Calculated properties

[r2SCAN] beta-silicon nitride in P63/m, substitutional P on the N site, 6h N site, charge -2, P relaxed off the site: distance from P to Si (the 2 nearest Si among the neighbors of P and of its starting site) = 2.11 Å, stretching force constant between P and Si (the 2 nearest Si among the neighbors of P and of its starting site) = 15.5 eV/Å², distance from P to Si (the 3rd nearest Si among the neighbors of P and of its starting site) = 2.16 Å, stretching force constant between P and Si (the 3rd nearest Si among the neighbors of P and of its starting site) = 11.7 eV/Å²